DFT results

Mg at the Zr position (MgZr) in monoclinic zirconium oxide (charge -2, C1 symmetry, atom: the defect's Mg, with 7 O as neighbours) was studied in r2SCAN meta-GGA, where its single-atom (Einstein) wavenumber (stiffest axis, with all other atoms held) equals 314 cm-1, its single-atom (Einstein) wavenumber (middle axis, with all other atoms held) equals 282 cm-1 and its single-atom (Einstein) wavenumber (softest axis, with all other atoms held) equals 259 cm-1. Within r2SCAN meta-GGA, C at the N position next to Ti at the Al position (CN–TiAl) in wurtzite aluminium nitride (#186) (charge 0, C3v symmetry, atom: the defect's C, with 1 Ti and 3 Al as neighbours) is found to have a single-atom (Einstein) wavenumber (stiffest axis, with all other atoms held) of 765 cm-1, a single-atom (Einstein) wavenumber (middle axis, with all other atoms held) of 704 cm-1 and a single-atom (Einstein) wavenumber (softest axis, with all other atoms held) of 703 cm-1. Within r2SCAN meta-GGA, C at the O position next to Si at the Hf position (CO–SiHf) in polar orthorhombic hafnium dioxide (#29) (charge -2, at a 4-fold site of O, C1 symmetry, atom: the defect's C, with 1 Si, 3 Hf and 3 O as neighbours) is found to have a single-atom (Einstein) wavenumber (stiffest axis, with all other atoms held) of 794 cm-1, a single-atom (Einstein) wavenumber (middle axis, with all other atoms held) of 625 cm-1 and a single-atom (Einstein) wavenumber (softest axis, with all other atoms held) of 552 cm-1. Si at the Ge position next to an O vacancy defect (SiGe–VO) in rutile germanium oxide (charge 0, C2v symmetry, atom: the defect's Si, with 5 O as neighbours) was studied in r2SCAN meta-GGA, where its single-atom (Einstein) wavenumber (stiffest axis, with all other atoms held) equals 582 cm-1, its single-atom (Einstein) wavenumber (middle axis, with all other atoms held) equals 542 cm-1 and its single-atom (Einstein) wavenumber (softest axis, with all other atoms held) equals 500 cm-1. Li at an interstitial site (Li_i) in monoclinic gallia (charge +1, Cs symmetry, atom: the defect's Li, with 4 O and 4 Ga as neighbours) was studied in r2SCAN meta-GGA, where its single-atom (Einstein) wavenumber (stiffest axis, with all other atoms held) equals 804 cm-1, its single-atom (Einstein) wavenumber (middle axis, with all other atoms held) equals 498 cm-1 and its single-atom (Einstein) wavenumber (softest axis, with all other atoms held) equals 338 cm-1. Si at the Al position next to a La vacancy defect (SiAl–VLa) in rhombohedral perovskite lanthanum aluminum oxide (charge -2, C1 symmetry, atom: the defect's Si, with 6 O as neighbours) was studied in r2SCAN meta-GGA, where its single-atom (Einstein) wavenumber (stiffest axis, with all other atoms held) equals 502 cm-1, its single-atom (Einstein) wavenumber (middle axis, with all other atoms held) equals 483 cm-1 and its single-atom (Einstein) wavenumber (softest axis, with all other atoms held) equals 452 cm-1. Mg on In's site in bixbyite In2O3 (Ia-3) (charge -1, S6 symmetry, atom: the defect's Mg, with 6 O as neighbours) was studied in r2SCAN meta-GGA, where its single-atom (Einstein) wavenumber (stiffest axis, with all other atoms held) equals 316 cm-1, its single-atom (Einstein) wavenumber (middle axis, with all other atoms held) equals 316 cm-1 and its single-atom (Einstein) wavenumber (softest axis, with all other atoms held) equals 263 cm-1. N at the O position next to N at the O position (NO–NO) in hexagonal lanthanum(III) oxide (#164) (charge +4, at a 4-fold site of O, Ci but nearly C2h symmetry, atom: the other of the defect's two N, with 1 N and 4 La as neighbours) was studied in r2SCAN meta-GGA, where its single-atom (Einstein) wavenumber (stiffest axis, with all other atoms held) equals 1594 cm-1, its single-atom (Einstein) wavenumber (middle axis, with all other atoms held) equals 361 cm-1 and its single-atom (Einstein) wavenumber (softest axis, with all other atoms held) equals 143 cm-1.